First-principles data

Ga2NP (space group P-4m2), uniaxially strained by -3.6% along [100] by SCAN → computed band-gap energy 0.0 eV